We ran r²SCAN on substitutional carbon on the boron site in c-boron nitride and found that its metastable transition level above valence band (+1/0) is 4.53 eV and its metastable transition level above valence band (0/-1) is 4.52 eV.

When a phosphorus-site vacancy in luzonite-type InGa3P4 (in the growth that favours it most) is calculated with r2SCAN with HSE06 band edges, the formation energy with Fermi level at valence band top (charge +3) is 1.51 eV, the formation energy with Fermi level at valence band top (charge +2) is 1.66 eV, the formation energy with Fermi level at valence band top (charge +1) is 1.58 eV, the formation energy with Fermi level at valence band top (charge 0) is 2.58 eV, the formation energy with Fermi level at valence band top (charge -1) is 3.80 eV and the formation energy with Fermi level at valence band top (charge -2) is 5.38 eV.

When a MoFe2B4(0 1 1) slab [Immm] (terminated by a half-occupied layer of Mo over Fe) is calculated with r²SCAN, the outer atoms move out from slab middle (Mo) is -0.25 Å.

When Al2P4S13 [P-1] is calculated with HSE06, the calculated layer band gap is 3.48 eV.

When a Mn2Co4GaSi(0001) slab [R-3m] (terminated by Ga over Co) is calculated with r²SCAN, the work function is 4.68 eV.

We ran r2SCAN with HSE06 band edges on substitutional magnesium on the copper site in SrLuCuS3 [Cmcm] and found that its transition level above valence band (+1/0) is 2.23 eV and its transition level below conduction band (+1/0) is 0.04 eV.

When the (11-20) surface of CaIn2SnO6 [R3] (ending in O over O and O, from the bulk band edges) is calculated with r²SCAN, the ionization potential is 7.35 eV.

When the (100) surface of Mg3PdGa3 [C2/m] (ending in Mg over Ga) is calculated with r²SCAN, the outer atoms move out from slab middle (Mg) is -0.36 Å.

When substitutional silicon on the arsenic site in Sr3SnAs4 [Pnma] (site 8d at 0.13 0.53 0.96) is calculated with r2SCAN+rVV10 with HSE06 band edges, the transition level above valence band (+1/0) is 0.10 eV, the transition level below conduction band (+1/0) is 1.04 eV, the transition level above valence band (0/-1) is 0.30 eV and the transition level below conduction band (0/-1) is 0.84 eV.

When interstitial H in CsSi(P2O7)F [P21] (in the growth that favours it most) is calculated with r2SCAN with HSE06 band edges, the formation energy with Fermi level in mid gap is 2.23 eV.

When Ce on Hf's site in HfO2 [Pca21] is calculated with HSE06, the transition level above valence band (0/-1) is 3.39 eV and the transition level below conduction band (0/-1) is 2.70 eV.

When a single silicon impurity atom in ErCd3 [Cmcm] is calculated with r²SCAN (remark: it replaces Cd), the heat of solution at saturation is 0.85 eV and the change of volume is -7.5 Å³ per solute atom.

We ran HSE06 on a LiBeP(1 0 0) slab [P4/nmm] (terminated by a half-occupied layer of LiBeP over LiBeP, from the bulk band edges) and found that its ionization potential is 4.76 eV.

We ran HSE06 on substitutional nitrogen on the sulfur site in zinc-blende cadmium sulphide and found that its emission width at 300 K (electron capture at charge 0) is 0.43 eV.

When interstitial sulfur in berndtite (tin(IV) sulfide) [P-3m1] is calculated with r2SCAN+rVV10 with HSE06 band edges, the transition level above valence band (+4/+3) is 0.32 eV, the transition level below conduction band (+4/+3) is 2.00 eV, the transition level above valence band (+3/+2) is 0.46 eV, the transition level below conduction band (+3/+2) is 1.86 eV, the transition level above valence band (+2/+1) is 0.93 eV and the transition level below conduction band (+2/+1) is 1.39 eV.

We ran r2SCAN with HSE06 band edges on Ti on Ta's site in Na2Ta4O11 [R-3c] (site 18e at 0.36 0 0.25, in the growth that favours it most) and found that its formation energy with Fermi level in mid gap is 0.35 eV.

We ran HSE06 on substitutional nitrogen on the tellurium site in In2Te2Se [Cc] (site 4a at 0.15 0.28 0.9) (remark: further charges may be stable) and found that its transition level above valence band (0/-1) is 0.29 eV and its transition level below conduction band (0/-1) is 1.40 eV.

When a carbon-site vacancy in C19H13BrO3S [P-1] (site 2i at 0.1 0.12 0.43, in equilibrium with the phases into which the crystal would decompose) is calculated with r2SCAN+rVV10 with HSE06 band edges, the formation energy with Fermi level in mid gap is 0.81 eV.

We ran r²SCAN on a double perovskite Sr2TmSbO6(0 0 1) slab (terminated by O over 2 Sr, from the bulk band edges) (remark: 4f levels left out) and found that its ionization potential is 4.62 eV.

When Zr on Sc's site next to a vacancy of O in cubic Sc2O3 [Ia-3] is calculated with r²SCAN, the lowest energy found relative to the nearest pair (charge +3, 4.65 Å apart) is -0.47 eV and the lowest energy found relative to the nearest pair (charge +3, 4.8 Å apart) is -0.34 eV.

We ran r²SCAN on orthorhombic ZnGeN2 [Pna21] and found that its nearest neighbours (Ge–N) is 1.85 Å and its nearest neighbours (Zn–N) is 2.03 Å.

We ran DD-RSH-CAM on a sulfur-site vacancy in Cu2HgSiS4 [Pmn2_1] (site 2a at 0 0.36 0.09) and found that its transition level above valence band (0/-1) is 1.76 eV, its transition level below conduction band (0/-1) is 0.38 eV, its transition level above valence band (-1/-2) is 2.10 eV and its transition level below conduction band (-1/-2) is 0.04 eV.

When substitutional fluorine on the oxygen site next to substitutional tin on the zinc site in wurtzite zinc(II) oxide [P6_3mc] is calculated with r²SCAN, the lowest energy found relative to the nearest pair (charge +3, 3.23 Å apart) is -0.32 eV, the lowest energy found relative to the nearest pair (charge +3, 3.79 Å apart) is -0.46 eV and the lowest energy found relative to the nearest pair (charge +3, 4.57 Å apart) is -0.53 eV.

We ran r2SCAN with HSE06 band edges on substitutional sodium on the potassium site in K3P6N11 [P4_132] (site 8c at 0.75 0.75 0.75, in equilibrium with the phases into which the crystal would decompose) and found that its formation energy with Fermi level in mid gap is 0.19 eV.

When the (0001) surface of BaMg2P2 [P-3m1] (ending in half a plane of Ba over P) is calculated with r2SCAN+rVV10 (remark: The ionisation energy lies outside the usual range, so it may be wrong), the outer atoms move out from slab middle (Ba) is -0.42 Å.

We ran HSE06 on a NiGa2SnO6(11-20) slab [R3] (terminated by O over O, O and NiGa2Sn, from the bulk band edges) and found that its electron affinity is 4.94 eV.

We ran HSE06 on interstitial carbon (C_i) diffusion in HZO (HfZrO4) (ordered ferroelectric, q=+4) (remark: this method missed its lab check) and found that its migration barrier (along [1 0 0]) is 0.97 eV.

We ran HSE06 on an AgCd2AlTe4(1 1 0) slab [I-42m] (terminated by AgAlTe2 over Te, from the bulk band edges) and found that its electron affinity is 3.88 eV.

We ran HSE06 on a BaMn2P2(1 0 3) slab [I4/mmm] (terminated by Mn over P, from the bulk band edges) and found that its electron affinity is 2.85 eV.

We ran r2SCAN+rVV10 with HSE06 band edges on a magnesium antisite on the beryllium site in MgBe2Te3 [Cc] (site 4a at 0.5 0.24 0.99, in the growth that favours it most) and found that its formation energy with Fermi level at valence band top (charge 0) is 0.17 eV.

We ran r2SCAN with HSE06 band edges on substitutional fluorine on the oxygen site in Sr2P6O17 [P2_1] (site 2a at 0.23 0.98 0.04) and found that its transition level above valence band (+1/-1) is 4.23 eV and its transition level below conduction band (+1/-1) is 3.25 eV.

We ran r²SCAN on a B8 barium monoxide(10-12) slab (terminated by Ba over 2 O) and found that its outer atoms move out from slab middle (Ba) is -0.16 Å.